crystal	space group	system	functional	remark	result
ScTiNi4Ga2	Amm2	-	r2SCAN	-	density of states within about 0.4 eV of the Fermi energy 0.649 states/eV per atom
Ni5Ge	Cmme	-	HSEsol	-	density of states within about 0.4 eV of the Fermi energy 0.381 states/eV per atom; spin polarisation near the Fermi level -29.48 %; max. atomic spin moment ms 0.895 μB
Hf4NbC2N3	Cm	Cl substituting for C (site 1 of 2), 1 in 6	BEEF-vdW	-	density of states within about 0.4 eV of the Fermi energy 0.330 states/eV per atom
V7Pt	Im-3m, no. 229	Pd_{Pt}, sublattice concentration 1/4	LDA	-	density of states within about 0.4 eV of the Fermi energy 1.217 states/eV per atom
Sn6GeSi3	R3m, no. 160	-	mBEEF	doubtful	density of states within about 0.4 eV of the Fermi energy 0.101 states/eV per atom
Sr2Pd4SnSb3	P-4m2, no. 115	-	r2SCAN+SOC	-	density of states within about 0.4 eV of the Fermi energy 0.459 states/eV per atom
PtTa2S6	C2/m	Se substituting for S (site 2 of 3), 1 in 18	BEEF-vdW	-	density of states within about 0.4 eV of the Fermi energy 0.122 states/eV per atom
Ti10VSb5	C2, no. 5	-	PBEsol	-	density of states within about 0.4 eV of the Fermi energy 1.003 states/eV per atom